compound & system & method & d_min(Al–Ru), adsorbate Al to surface Ru [Å] & shortest Al-Al bond length at the adsorbate/surface interface [Å] & d_min(C–Ru), adsorbate C to surface Ru [Å] & d_min(O–Al), adsorbate O to surface Al [Å] & d_min(O–Ru), adsorbate O to surface Ru [Å] & d_max(Al-C) within the adsorbate [Å] \\
\hline
Al(C2H5)2(acac) adsorbed on Al/Ru-terminated RuAl(110) & acac: acetylacetonate & rev-vdW-DF2 & 2.55 & 2.73 & 2.11 & 1.95 & 2.21 & 2.23 \\